Computed values

[RPBE//r2SCAN+rVV10] fluorinated (-111) surface of monoclinic HfO2 with 18.3 F atoms per nm², reaction Hf* + 4 F* + 4 Htfac(g) → Hf vacancy + Hf(tfac)4(g) + 4 HF(g) (tfac = trifluoroacetylacetonate) at a top Hf atom (originally bonded to 6 F; already out on the surface, 6.3 Å from its lattice site), reconstructed surface, 1.31 nm² cell (remark: r2SCAN+rVV10 missed its lab check on which materials etch; the surface has many rebuilt forms, and lower ones may exist; the surface is metastable, as it has a lower form): ΔE_overall per atom removed = 2.58 eV
[PBEsol] α-cristobalite SiO2(101) surface with 4.9 single silanol groups per nm², band of the skeletal bend at C bonded to three C and Ru (mixed with the C-C stretch of CH3 bonded to C; the highest in wavenumber of 4 such; one mode per cell) at the reacting site after the step O-H* + Ru(EtCp)(dmpd) → O-Ru(dmpd)* + EtCpH (dmpd = 2,4-dimethylpentadienyl), lateral cell size 1.6 nm² (remark: not checked against measurements; the product may have lower forms; rough, from few k-points): in-plane infrared intensity I_x + I_y per cell = 1.0 km/mol
[PBEsol] layered hexagonal Al0.67Sc0.33N alloyed with Y (16.7% of the cation sublattice), flat layers imposed, film constrained in plane to the (0001) net of the wurtzite phase, equibiaxial strain +3%, alloy modeled by one Al24Sc16Y8N48 SQS (remark: not checked against measurements): a = 3.515 Å, c-axis length = 4.481 Å
[rev-vdW-DF2//r2SCAN+rVV10] HfF4(100) carrying one additional HfF4 formula unit, reaction HfH3* + F* → HfH3F(g) at the added Hf atom (originally bonded to 6 F), lateral cell area of 1.52 nm² (remark: not checked against measurements): desorption energy of the volatile etch product = 2.21 eV
[r2SCAN+rVV10] clean GaSb (110), reaction P (adatom) + Sb (top layer) → P (top layer) + Sb (adatom) (incorporation of an adatom), 1.58 nm² slab cell (remark: includes a rearrangement of the surface): average P–host bond length for P in the top layer = 2.34 Å
[r2SCAN on HSE06 geometries] hexagonal BN, vacancy–Al defect pair (v(N)–Al(B)), at the measured lattice, charge 0, spin 1/2, about C2 symmetry, nucleus: N with 3 B at 1.44 to 1.45 Å, 3.78 Å from the atom with the most spin, mean of 2 alike (remark: in a test radical the isotropic part was over 25% off the all-electron value): a_iso(¹⁴N) = 1.15 MHz, ¹⁴N anisotropic hyperfine constant b (A∥ = a + 2b) = 0.20 MHz
[DD-PBE0 on HSE06 geometries] wurtzite ZnO (P6_3mc, #186), vacancy–Ag defect pair (v(Zn)–Ag(Zn)), charge +1, spin 1, about C1 symmetry, nucleus: O with 3 Zn at 1.92 to 1.93 Å, 3.45 Å from the atom with the most spin (remark: the ground state is unsure): isotropic hyperfine interaction with the oxygen-17 nucleus = -6.13 MHz, anisotropic ¹⁷O hyperfine coupling constant b (A∥ = a + 2b) = -4.38 MHz, ¹⁷O quadrupole coupling constant = 2.03 MHz, spin density integrated over the atom's Voronoi cell = 0.065 electrons
[harmonic transition-state theory on RPBE//rev-vdW-DF2] reaction Ru(chd)(CO)3* → Ru(chd)(CO)2* + CO* on Al-terminated RuAl(100) precovered with 16.1 H per nm², 1.61 nm² cell, chd: 1,3-cyclohexadiene (remark: the saddle has no imaginary mode on a rigid slab; the saddle is mainly another motion than the bond's breaking; may be too fast, as any rise to the separated fragments isn't counted): log₁₀ of the forward rate constant k_f (s⁻¹) at 200 °C = 3.5, log₁₀ of the forward rate constant k_f (s⁻¹) at 300 °C = 4.9, log₁₀ of the forward rate constant k_f (s⁻¹) at 400 °C = 5.8, base-10 logarithm of the reaction probability per incident gas molecule at 300 °C, if not blocked by the layer = -15.9
[HSE06-D3(BJ)//r2SCAN+rVV10] ZnF2(110) carrying one additional ZnF2 formula unit, ligand transfer F* + SiCl2(CH3)2 → Cl* + SiFCl(CH3)2, which hands Cl to the added Zn atom (originally bonded to 5 F), lateral cell area of 1.65 nm² (remark: r2SCAN+rVV10 missed its lab check on barriers): activation energy E_a, referenced to the adsorbed state = 0.24 eV, energy of the transition state relative to the isolated reactants = -0.79 eV, reverse activation barrier relative to the adsorbed products = 1.04 eV
[r2SCAN on HSE06 geometries] θ-Al2O3 (C2/m, #12), Si–Hf defect pair (Si(Al)–Hf(Al)), charge -1, spin 1/2, on the Al site with 4 O at a mean 1.77 Å and the Al site with 6 O at a mean 1.93 Å, about Cs symmetry, nucleus: Si with 4 O at 1.68 to 2.11 Å, part of the defect, 2.63 Å from the atom with the most spin (remark: the isotropic part lacks core polarization): ²⁹Si isotropic hf coupling (A_xx + A_yy + A_zz)/3 = -34.8 MHz, anisotropic part b of the silicon-29 hyperfine interaction (where A∥ = a + 2b) = -1.48 MHz
[rev-vdW-DF2] elementary step CH3CH2CH2CH* → CH3CH2CH2C* + H* at the Co/Si-terminated (110) surface of CoSi2 (remark: not checked against measurements): reaction energy for separately adsorbed reactants and products = 0.42 eV
[transition-state theory on r2SCAN+rVV10] amorphous-phase Zr2Al2O7, one N2 molecule, at one cell's bottleneck, in a ring of 3 Al, 2 Zr and 5 O atoms, centred 1.27 Å from the nearest atom of the undisturbed glass, closest contact N to O 2.07 Å (remark: not checked against measurements; a learned potential made the glass; bonds of the glass change; for the intact gas, which may also react with the glass; the gas is partly an ion, which semilocal DFT favours; one of the path's saddles is unconfirmed, so the barrier may be too low; a lower path may be missing; uncertain by an order of magnitude or more; a real film may be far more permeable): log10(P in mol/m/s/Pa) for the given cell, dilute-gas regime, 25 °C = -100.9, log10(P in mol/m/s/Pa) for the given cell, dilute-gas regime, 200 °C = -69.5, log10(P in mol/m/s/Pa) for the given cell, dilute-gas regime, 400 °C = -53.5
[DD-r2SCAN] monoclinic HfO2 (P2_1/c, #14), Cu–S defect pair (Cu(i)–S(O)), lowest-energy configuration for each charge state (remark: not checked against measurements): minimum principal component of the elastic dipole tensor, charge state +1, Fermi level at the valence band maximum (positive for expansion) = 3.7 eV, intermediate principal value of the force dipole tensor (elastic dipole, positive for dilation of the crystal) in the +1 charge state, E_F at the valence band top = 10.6 eV, highest principal component of the elastic dipole tensor, P_max (charge state +1, Fermi level at the valence band maximum, positive for expansion of the host) = 29.9 eV
[ωB97X-D3(BJ)] the gas-phase ligand exchange PtF6 + SiH2Cl2 → PtHF5 + SiHCl2F (remark: a species has a lower, rearranged form): entropy change of the reaction at 298 K and 1 bar = 44.8 J/(mol K), zero-point energy correction to the reaction enthalpy = -1.4 kJ mol⁻¹
[HSE06] cubic CaF2, Re-for-Ca substitution (remark: a further charge may be stable; the carriers may be the host's own; a charge may not be stable): most positive stable charge state = 4 e
[rev-vdW-DF2] CH3CH2CH3 on Al-terminated Ni2Al3(10-11): ZPE change on adsorption = -0.01 eV, total net Bader charge summed over the adsorbate atoms = -0.08 e, ΔΦ_ads at an area of 1.21 nm² per adsorbate = -0.21 eV, upper end of the adsorbate's harmonic vibrational spectrum = 2996 1/cm
[LAK on r2SCAN geometries] amorphous In-Zn-O with In:Zn = 1:3, O atom (bonded to 1 In and 3 Zn; 3.12 Å from the defect) at an O vacancy with one H 3.2 Å away (charge -1; as H on metal; the missing O was bonded to 4 Zn; the metals nearest to the vacant site are Zn at 1.5 Å, Zn at 1.6 Å, Zn at 2.0 Å, Zn at 2.7 Å and Zn at 3.2 Å) (remark: such values missed their lab check; a learned potential made the glass; it may ionize in a larger cell; metals trap two of the electrons, and in HSE06 such forms are almost never as stable as charge +1): ¹⁷O NMR quadrupolar coupling parameter C_Q = -3.27 MHz
[r2SCAN with HSE06 band edges] Al7BN8 (Cm), interstitial Ta, an ordered alloy, with the pure elements as reservoirs (remark: a lower state may be missing; the guest may have taken a host atom's site; an unsure finite-size correction; not checked against measurements): ΔH_f (E_F = E_VBM + E_g/2) = 3.48 eV, preferred defect charge q with the electron chemical potential at mid-gap = 3 e
[HSE06-D3(BJ)//r2SCAN+rVV10] β-Si3N4(0001) with 6.0 NH2 and 6.0 NH per nm², reaction N-H* + SiH2Me2 → N-SiHMe2* + H2 (first ligand exchange), 1.50 nm² cell (remark: not checked against measurements): reactant adsorption energy (negative if bound) = -0.41 eV, net energy change from isolated reactants to isolated products = -0.74 eV, reaction energy at the best site found, after byproduct desorption and relative to the separated reactants = -0.81 eV, reaction energy ΔE_r before product desorption, referenced to the separated reactants = -0.82 eV, energy cost of releasing the product molecule from the surface into the gas phase = 0.08 eV
[r2SCAN] ZrB2 (P6/mmm, #191), Cd diffusing interstitially: magnetic moment of Cd in the lowest-energy state = 0 μB, ground-state relaxation volume = 30.3 Å3, shortest Cd-B distance in the lowest-energy state = 2.10 Å, shortest Cd-Zr distance in the lowest-energy state = 2.68 Å
[r2SCAN + T-matrix and Boltzmann transport] zinc-blende InP (F-43m), Sr on In's site, charge -1, no free-carrier scattering, 1e20 defects/cm³ (remark: this method missed its lab check on dopants that give free carriers; the defect's scattering is probably a little low): lattice contribution to the thermal conductivity at 200 K = 28.6 W/(m K), lattice contribution to the thermal conductivity at 400 K = 16.6 W/(m K), lattice contribution to the thermal conductivity at 600 K = 11.6 W/(m K)
[harmonic transition-state theory on rev-vdW-DF2] reaction Al(N(CH3)2)3* → Al(N(CH3)2)2* + N(CH3)2* on Al/Ni-terminated NiAl(110) precovered with 21.9 Ni per nm², simulation cell of 1.64 nm² in the surface plane (remark: this method missed its lab check on clean surfaces' barriers; the program warned about an electronic state; may be too fast, as any rise to the separated fragments isn't counted): log₁₀ of the forward rate constant k_f (s⁻¹) at 200 °C = 8.6, log₁₀ of the forward rate constant k_f (s⁻¹) at 300 °C = 9.5, log₁₀ of the forward rate constant k_f (s⁻¹) at 400 °C = 10.1, log10 of the reactive sticking coefficient at 300 °C = 0.0
[r2SCAN] amorphous Ga-Zn-O with Ga:Zn = 1:2, Ga atom (bonded to 4 O; 3.83 Å from the defect) at an O vacancy with one H 3.8 Å away (charge -1; as H on metal; the missing O was bonded to 2 Ga and 1 Zn; the metals nearest to the vacant site are Zn at 1.7 Å, Ga at 1.8 Å, Zn at 2.1 Å, Zn at 2.4 Å and Zn at 2.8 Å) (remark: such values missed their lab check; a learned potential made the glass; metals trap two of the electrons, and in HSE06 such forms are almost never as stable as charge +1): nuclear quadrupole coupling constant C_Q of ⁷¹Ga = -7.0 MHz, asymmetry parameter of the nuclear quadrupole interaction = 0.09
[RPBE-D3//r2SCAN+rVV10] NF3 adsorbed on fluorinated anatase TiO2(101), with 5.2 terminal F and 5.2 bridging F per nm², molecular adsorption, coverage 0.86 nm⁻² (remark: not checked against measurements): adsorbate binding energy E_b (more negative = stronger binding) = -0.10 eV